DFT results

According to DFT (r2SCAN), Te segregated at the SiO2/Si(001) interface on the Si site, roughened interface model (1.69×10¹⁴ per cm²) (remark: energies inside the oxide are probably several eV too high; a lone dopant may differ; an idealized interface; this method failed its lab check) has an energy difference between the O-substitutional interface site and the main interface site (former minus latter) of -0.07 eV, an E(O site, bulk SiO2) − E(main interface site) of 0.30 eV and an E(Si site, bulk SiO2) − E(main interface site) of 6.49 eV.